DFT results

compound, space group, case, theory, remark, result
monoclinic ZrO2, P21/c, "interstitial Zr, net spin 0 μB at charge +4 and 1 μB at charge +3", DD-r2SCAN, an unsure charge correction, (3+/4+) charge transition level above the VBM 3.29 eV; (3+/4+) charge transition level below the CBM 2.72 eV
α-quartz GeO2, P3121, "N on O's site, net spin 1 μB at charge +2 and 2 μB at charge +1, in a metastable form at charge +1", DD-r2SCAN, it has rearranged away from the named sites; the same atoms are lower as another defect, (+/2+) charge transition level above the VBM 3.72 eV; (+/2+) charge transition level below the CBM 4.10 eV